r2SCAN on HSE06 geometries predicts that C on P's site next to a vacancy of P in zinc-blende InP (F-43m) (charge +1, spin 1/2, about Cs symmetry, nucleus: P with 4 In at 2.54 to 2.59 Å, 2.54 Å from the atom with the most spin, mean of 2 alike) (remark: this charge is never the stable one; the isotropic part lacks core polarization) has an isotropic ³¹P hyperfine coupling a of 28.6 MHz and an axial ³¹P hyperfine coupling b (A∥ = a + 2b) of 9.16 MHz.
DD-PBE0 on HSE06 geometries predicts that a complex of an arsenic-for-nitrogen substitution and a phosphorus-for-nitrogen substitution (As_N–P_N) in GaN (charge +1, spin 1/2, about C1 symmetry, nucleus: P with 4 Ga at 2.23 to 2.28 Å, part of the defect, 3.0 Å from the atom with the most spin) (remark: the isotropic part lacks core polarization) has an isotropic ³¹P hyperfine coupling a of 164 MHz and an axial ³¹P hyperfine coupling b (A∥ = a + 2b) of 104 MHz.
r2SCAN on HSE06 geometries gives a complex of a silicon-for-gallium substitution and the gallium vacancy (Si_Ga–V_Ga) in GaP (charge 0, spin 1, about Cs symmetry, nucleus: P with 4 Ga at 2.36 to 2.39 Å, 3.85 Å from the atom with the most spin, mean of 2 alike) (remark: the isotropic part lacks core polarization) an isotropic ³¹P hyperfine coupling a of 23.4 MHz and an axial ³¹P hyperfine coupling b (A∥ = a + 2b) of 7.91 MHz.
HSE06 predicts that a complex of a phosphorus-for-silicon substitution and an yttrium-for-hafnium substitution (P_Si–Y_Hf) in tetragonal HfSiO₄ (#141) (charge -1, spin 1/2, about C1 symmetry, nucleus: P with 4 O at 1.58 to 1.68 Å, part of the defect and with the most spin) (remark: this charge is never the stable one; the isotropic part lacks core polarization) has an isotropic ³¹P hyperfine coupling a of 2857 MHz and an axial ³¹P hyperfine coupling b (A∥ = a + 2b) of 134 MHz.
r2SCAN on HSE06 geometries gives a complex of an aluminum-for-silicon substitution and a phosphorus-for-silicon substitution (Al_Si–P_Si) in sinoite (Si₂N₂O) (charge +1, spin 1/2, about C1 symmetry, nucleus: P with 1 O at 1.52 Å and 3 N at 1.64 to 1.65 Å, part of the defect, 4.05 Å from the atom with the most spin) (remark: the isotropic part lacks core polarization) an isotropic ³¹P hyperfine coupling a of -1.31 MHz and an axial ³¹P hyperfine coupling b (A∥ = a + 2b) of 0.34 MHz.
HSE06 predicts that P on Si's site next to a vacancy of Zr in ZrSiO4 (I41/amd) (charge 0, spin 1/2, about C1 symmetry, nucleus: P with 4 O at 1.50 to 1.57 Å, part of the defect, 3.28 Å from the atom with the most spin) (remark: this charge is never the stable one; the isotropic part lacks core polarization) has an isotropic ³¹P hyperfine coupling a of -0.84 MHz and an axial ³¹P hyperfine coupling b (A∥ = a + 2b) of 0.73 MHz.